Calculated properties

* tetragonal Cs2RuO2Cl4(100) surface (No. 139), 7.2 Å film: PBEsol E_vac − E_VBM 6.27 eV
* ZrNiSi2 (Cmcm), Al substituting for Ni, 1 in 8: SOGGA density of electronic states g(E) within roughly 0.4 eV on either side of the Fermi level 0.342 states/eV per atom
* monoclinic Ti4CuSi4 (No. 12): r2SCAN V/N 14.5 Å³ per atom
* cubic Ti4N (No. 221), neutral Ti vacancy (V_Ti) (12-fold site), 35-atom cell: PBEsol density of electronic states g(E) within roughly 0.4 eV on either side of the Fermi level 0.978 states/eV per atom
* tetragonal Sr2AlO4(001) surface (No. 139), 6.2 Å film: HSE06 density of electronic states g(E) within roughly 0.2 eV on either side of the Fermi level 0.665 states/eV per atom
* KMgSbCl6 (P312): SCAN+rVV10 m_e* 1.40 m₀
* monoclinic Sc6Sb3AsSe2 (No. 12), neutral Se antisite on the Sc site (Se_Sc) (site 1 of 2), 36-atom cell: MGGAC density of electronic states g(E) within roughly 0.4 eV on either side of the Fermi level 0.365 states/eV per atom
* orthorhombic PtAg3Cu4 (No. 25), Pd at the Cu position (Pd_Cu) (site 1 of 4), 6.25% Pd: r2SCAN density of electronic states g(E) within roughly 0.4 eV on either side of the Fermi level 0.280 states/eV per atom